According to PBE, SnS2 (space group I-42d) (+1.2% biaxial strain in the (001) plane) has a lattice constant a of 6.213 Å, a lattice constant c of 9.725 Å, a density of 3.235 g/cm³, a mean distance to the nearest neighbour of 2.435 Å, a shortest distance from S to its first shell of neighbours of 2.435 Å and a longest distance from S to its first shell of neighbours of 2.435 Å. In experiments on unstrained SnS2 (P-3m1), the density is 4.3 g/cm³. According to PBE, α-Ga<sub>2</sub>O<sub>3</sub> (-1.5% biaxial strain in the (11-20) plane) has a lattice constant a of 5.024 Å, a lattice constant c of 13.44 Å, a density of 6.275 g/cm³, a mean distance to the nearest neighbour of 1.936 Å, a shortest distance from Ga to its first shell of neighbours of 1.933 Å and a longest distance from Ga to its first shell of neighbours of 2.116 Å. Experiment gives unstrained Ga2O3 (α (corundum type), R-3c) a = 4.979, c = 13.429 Å (297 K, X-ray diffraction). Experiment gives unstrained Ga2O3 (α, R-3c) a density of 6.46 g/cm³. At the PBE level, monoclinic GeSiW (space group Pm) (+1% biaxial strain in the (001) plane) shows a lattice constant a of 4.704 Å, a lattice constant b of 4.698 Å, a lattice constant c of 8.035 Å, a density of 10.64 g/cm³, a mean distance to the nearest neighbour of 2.639 Å and a shortest distance from Ge to its first shell of neighbours of 2.642 Å. According to rev-vdW-DF2, TiMoS4 (space group P-6m2) (-1.5% uniaxial strain along [1-100]) has a lattice constant a of 3.206 Å, a lattice constant c of 12.13 Å, a density of 4.141 g/cm³, a mean distance to the nearest neighbour of 2.409 Å, a shortest distance from S to its first shell of neighbours of 2.407 Å and a longest distance from S to its first shell of neighbours of 2.425 Å. At the rev-vdW-DF2 level, hexagonal MoSeTe (space group P6<sub>3</sub>mc) (at 4 GPa) shows a lattice constant a of 3.367 Å, a lattice constant c of 12.95 Å, a density of 7.904 g/cm³, a mean distance to the nearest neighbour of 2.592 Å, a shortest distance from Mo to its first shell of neighbours of 2.534 Å and a longest distance from Mo to its first shell of neighbours of 2.707 Å. According to PBE, Nb (space group Im-3m) has a lattice constant a of 3.307 Å, a density of 8.534 g/cm³, a mean distance to the nearest neighbour of 2.864 Å and a shortest distance from Nb to another atom of 2.864 Å. Measurements on it find a = 3.303 Å (bcc, 293 K) and a density of 8.57 g/cm³ (at STP). At the PBEsol level, trigonal Al<sub>3</sub>AsP<sub>2</sub> (space group P3m1) (-1.6% biaxial strain in the (0001) plane) shows a lattice constant a of 3.854 Å, a lattice constant c of 9.684 Å, a density of 2.903 g/cm³, a mean distance to the nearest neighbour of 2.370 Å, a shortest distance from P to its first shell of neighbours of 2.363 Å and a longest distance from P to its first shell of neighbours of 2.369 Å. At the PBE level, tetragonal S<sub>4</sub>SnTi (space group I-4m2) (at 3 GPa) shows a lattice constant a of 4.896 Å, a lattice constant c of 11.64 Å, a density of 3.508 g/cm³, a mean distance to the nearest neighbour of 2.421 Å, a shortest distance from S to its first shell of neighbours of 2.352 Å and a longest distance from S to its first shell of neighbours of 2.511 Å. According to r2SCAN, tetragonal CaCdS<sub>8</sub>Zn<sub>6</sub> (space group P-42m) has a lattice constant a of 5.560 Å, a lattice constant c of 11.13 Å, a density of 3.866 g/cm³ and a mean distance to the nearest neighbour of 2.386 Å. According to r2SCAN, trigonal HgMg<sub>3</sub>S<sub>2</sub>Se<sub>2</sub> (space group P3m1) (-1% biaxial strain in the (11-20) plane) has a lattice constant a of 4.135 Å, a lattice constant c of 13.36 Å, a density of 4.116 g/cm³, a mean distance to the nearest neighbour of 2.491 Å, a shortest distance from Hg to its first shell of neighbours of 2.557 Å and a longest distance from Hg to its first shell of neighbours of 2.659 Å. According to r2SCAN, C11b CuHf<sub>2</sub> (+0.8% biaxial strain in the (001) plane) has a lattice constant a of 3.185 Å, a lattice constant c of 11.04 Å, a density of 12.47 g/cm³, a mean distance to the nearest neighbour of 2.835 Å, a shortest distance from Cu to its first shell of neighbours of 2.835 Å and a longest distance from Cu to its first shell of neighbours of 3.185 Å. Measurements on unstrained CuHf2 (MoSi2 type, I4/mmm) find a = 3.17, c = 11.133 Å. At the PBEsol level, orthorhombic Al<sub>3</sub>B<sub>8</sub>Mg (space group Pmmm) (+3.6% biaxial strain in the (001) plane) shows a lattice constant a of 3.383 Å, a lattice constant b of 5.428 Å, a lattice constant c of 5.998 Å, a density of 2.890 g/cm³, a mean distance to the nearest neighbour of 1.972 Å and a shortest distance from B to its first shell of neighbours of 1.735 Å. According to PBE, tetragonal HfO<sub>8</sub>Ti<sub>2</sub>Zr (space group I-4) (+1% biaxial strain in the (001) plane) has a lattice constant a of 5.034 Å, a lattice constant c of 10.45 Å, a density of 6.188 g/cm³, a mean distance to the nearest neighbour of 1.916 Å, a shortest distance from Hf to its first shell of neighbours of 2.160 Å and a longest distance from Hf to its first shell of neighbours of 2.261 Å. According to PBE, orthorhombic Fe<sub>2</sub>GaO<sub>4</sub> (space group Imma) (-2.4% biaxial strain in the (001) plane) has a lattice constant a of 5.693 Å, a lattice constant b of 5.885 Å, a lattice constant c of 8.767 Å, a density of 5.550 g/cm³, a mean distance to the nearest neighbour of 1.951 Å and a shortest distance from O to its first shell of neighbours of 1.895 Å. According to PBE, trigonal N<sub>2</sub>SiZn (space group P3m1) (+1% uniaxial strain along [0001]) has a lattice constant a of 3.071 Å, a lattice constant c of 5.318 Å, a density of 4.646 g/cm³, a mean distance to the nearest neighbour of 1.798 Å, a shortest distance from Si to its first shell of neighbours of 1.667 Å and a longest distance from Si to its first shell of neighbours of 1.667 Å. At the PBE+D3(BJ) level, HfPtSe4 (space group P2/m) (at 2 GPa) shows a lattice constant a of 5.715 Å, a lattice constant b of 3.722 Å, a lattice constant c of 6.025 Å, a density of 8.944 g/cm³, a mean distance to the nearest neighbour of 2.569 Å and a shortest distance from Pt to its first shell of neighbours of 2.536 Å.